Simulation summary

MgB2GeN4 [I-42m], -2.4% uniaxial strain along [100] | r2SCAN | total (electronic + ionic) dielectric constant: 11
hexagonal Ga3O6Sc [#187] | PBEsol | total (electronic + ionic) dielectric constant: 45
Sr2MgP2 [Cmc21] | PBEsol | total (electronic + ionic) dielectric constant: 15
HgBe5S3Se3 [P3m1] | r2SCAN | total (electronic + ionic) dielectric constant: 10
tetragonal CuKNa4O2Se [#123], +3% uniaxial strain along [001] | r2SCAN | total (electronic + ionic) dielectric constant: 8
monoclinic calcium monoaluminate [#11] | r²SCAN+D3(BJ) | total (electronic + ionic) dielectric constant: 10
rhombohedral LuO6Sc3 [#146] | r²SCAN+D3(BJ)-ATM | total (electronic + ionic) dielectric constant: 18
rhombohedral ordered Mg0.75Zn0.25Se [#166] | r2SCAN | total (electronic + ionic) dielectric constant: 30